At the transition-state theory on ωB97M-V//PBE0-D3(BJ) level, the gas-phase reaction InMe2(vinyl) → InHMe2 + C2H2 (remark: not checked against measurements) shows a log10 of the first-order rate coefficient at the high-pressure limit, in s⁻¹, at 200 °C of -11.1, a log10 of the first-order rate coefficient at the high-pressure limit, in s⁻¹, at 300 °C of -6.8 and a log10 of the first-order rate coefficient at the high-pressure limit, in s⁻¹, at 400 °C of -3.8.
According to transition-state theory on PBE0-D3(BJ), the gas-phase reaction GaMe2(NHtBu) → GaMe2(NH2) + Me2C=CH2 (remark: not checked against measurements) has a log10 of the first-order rate coefficient at the high-pressure limit, in s⁻¹, at 200 °C of -17.8, a log10 of the first-order rate coefficient at the high-pressure limit, in s⁻¹, at 300 °C of -12.3 and a log10 of the first-order rate coefficient at the high-pressure limit, in s⁻¹, at 400 °C of -8.4.
According to transition-state theory on PBE0-D3(BJ), the gas-phase reaction AlCl2(NHEt) → AlHCl2 + HN=CHMe (remark: not checked against measurements; the saddle lies below the separated products) has a log10 of the first-order rate coefficient at the high-pressure limit, in s⁻¹, at 200 °C of -2.6, a log10 of the first-order rate coefficient at the high-pressure limit, in s⁻¹, at 300 °C of 0.1 and a log10 of the first-order rate coefficient at the high-pressure limit, in s⁻¹, at 400 °C of 2.1.
At the transition-state theory on ωB97M(2)//PBE0-D3(BJ) level, the gas-phase reaction SnH3(NHtBu) → SnH2 + tBuNH2 (remark: not checked against measurements) shows a log10 of the first-order rate coefficient at the high-pressure limit, in s⁻¹, at 200 °C of -8.8, a log10 of the first-order rate coefficient at the high-pressure limit, in s⁻¹, at 300 °C of -5.0 and a log10 of the first-order rate coefficient at the high-pressure limit, in s⁻¹, at 400 °C of -2.2.
According to transition-state theory on CCSD(T)//PBE0-D3(BJ), the gas-phase reaction In(NHMe)3 → InH(NHMe)2 + HN=CH2 (remark: not checked against measurements) has a log10 of the first-order rate coefficient at the high-pressure limit, in s⁻¹, at 200 °C of -5.8, a log10 of the first-order rate coefficient at the high-pressure limit, in s⁻¹, at 300 °C of -2.5 and a log10 of the first-order rate coefficient at the high-pressure limit, in s⁻¹, at 400 °C of -0.2.
At the transition-state theory on ωB97M(2)//PBE0-D3(BJ) level, the gas-phase reaction AlMe2(NiPr2) → AlHMe2 + iPrN=CMe2 (remark: not checked against measurements; the saddle lies below the separated products) shows a log10 of the first-order rate coefficient at the high-pressure limit, in s⁻¹, at 200 °C of -2.0, a log10 of the first-order rate coefficient at the high-pressure limit, in s⁻¹, at 300 °C of 0.7 and a log10 of the first-order rate coefficient at the high-pressure limit, in s⁻¹, at 400 °C of 2.6.
At the transition-state theory on r2SCAN-D4//PBE0-D3(BJ) level, the gas-phase reaction SiF3(NHMe) → SiHF3 + HN=CH2 (remark: not checked against measurements) shows a log10 of the first-order rate coefficient at the high-pressure limit, in s⁻¹, at 200 °C of -23.7, a log10 of the first-order rate coefficient at the high-pressure limit, in s⁻¹, at 300 °C of -17.3 and a log10 of the first-order rate coefficient at the high-pressure limit, in s⁻¹, at 400 °C of -12.9.
At the transition-state theory on CCSD(T)//PBE0-D3(BJ) level, the gas-phase reaction SbH2(NHtBu) → SbH2(NH2) + Me2C=CH2 (remark: not checked against measurements) shows a log10 of the first-order rate coefficient at the high-pressure limit, in s⁻¹, at 200 °C of -17.0, a log10 of the first-order rate coefficient at the high-pressure limit, in s⁻¹, at 300 °C of -11.6 and a log10 of the first-order rate coefficient at the high-pressure limit, in s⁻¹, at 400 °C of -7.9.
According to transition-state theory on ωB97M-V//PBE0-D3(BJ), the gas-phase reaction MoHCl3(PMe3)2 → MoCl2(PMe3)2 + HCl (remark: not checked against measurements; the products need a change of spin) has a log10 of the first-order rate coefficient at the high-pressure limit, in s⁻¹, at 200 °C of -5.5, a log10 of the first-order rate coefficient at the high-pressure limit, in s⁻¹, at 300 °C of -2.1 and a log10 of the first-order rate coefficient at the high-pressure limit, in s⁻¹, at 400 °C of 0.2.
At the transition-state theory on PBE0-D3(BJ) level, the gas-phase reaction TeH(NEt2) → TeH(NHEt) + C2H4 (remark: not checked against measurements) shows a log10 of the first-order rate coefficient at the high-pressure limit, in s⁻¹, at 200 °C of -14.2, a log10 of the first-order rate coefficient at the high-pressure limit, in s⁻¹, at 300 °C of -9.4 and a log10 of the first-order rate coefficient at the high-pressure limit, in s⁻¹, at 400 °C of -5.9.
According to transition-state theory on PBE0-D3(BJ), the gas-phase reaction ReO3Et → ReO3H + C2H4 (remark: not checked against measurements) has a log10 of the first-order rate coefficient at the high-pressure limit, in s⁻¹, at 200 °C of -15.8, a log10 of the first-order rate coefficient at the high-pressure limit, in s⁻¹, at 300 °C of -10.8 and a log10 of the first-order rate coefficient at the high-pressure limit, in s⁻¹, at 400 °C of -7.3.
According to transition-state theory on PBE0-D3(BJ), the gas-phase reaction Mo(NEt2)6 → Mo(NHEt)(NEt2)5 + C2H4 (remark: not checked against measurements; a species has a lower, rearranged form) has a log10 of the first-order rate coefficient at the high-pressure limit, in s⁻¹, at 200 °C of -15.8, a log10 of the first-order rate coefficient at the high-pressure limit, in s⁻¹, at 300 °C of -10.6 and a log10 of the first-order rate coefficient at the high-pressure limit, in s⁻¹, at 400 °C of -7.0.
At the transition-state theory on PBE0-D3(BJ) level, the gas-phase reaction Pb(OiPr)2 → PbH(OiPr) + Me2CO (remark: not checked against measurements; the saddle lies below the separated products) shows a log10 of the first-order rate coefficient at the high-pressure limit, in s⁻¹, at 200 °C of 2.8, a log10 of the first-order rate coefficient at the high-pressure limit, in s⁻¹, at 300 °C of 4.6 and a log10 of the first-order rate coefficient at the high-pressure limit, in s⁻¹, at 400 °C of 6.0.
According to transition-state theory on ωB97M(2)//PBE0-D3(BJ), the gas-phase reaction Sc(NHMe)3 → ScH(NHMe)2 + HN=CH2 (remark: not checked against measurements; the saddle lies below the separated products) has a log10 of the first-order rate coefficient at the high-pressure limit, in s⁻¹, at 200 °C of -5.1, a log10 of the first-order rate coefficient at the high-pressure limit, in s⁻¹, at 300 °C of -1.0 and a log10 of the first-order rate coefficient at the high-pressure limit, in s⁻¹, at 400 °C of 1.8.
According to transition-state theory on CCSD(T)//PBE0-D3(BJ), the gas-phase reaction Ba(NEtMe)2 → BaH(NEtMe) + MeN=CHMe (remark: not checked against measurements; the saddle lies below the separated products) has a log10 of the first-order rate coefficient at the high-pressure limit, in s⁻¹, at 200 °C of 2.3, a log10 of the first-order rate coefficient at the high-pressure limit, in s⁻¹, at 300 °C of 5.1 and a log10 of the first-order rate coefficient at the high-pressure limit, in s⁻¹, at 400 °C of 6.4.
At the transition-state theory on CCSD(T)//PBE0-D3(BJ) level, the gas-phase reaction GaH2Et → GaH + C2H6 (remark: not checked against measurements) shows a log10 of the first-order rate coefficient at the high-pressure limit, in s⁻¹, at 200 °C of -11.9, a log10 of the first-order rate coefficient at the high-pressure limit, in s⁻¹, at 300 °C of -7.6 and a log10 of the first-order rate coefficient at the high-pressure limit, in s⁻¹, at 400 °C of -4.5.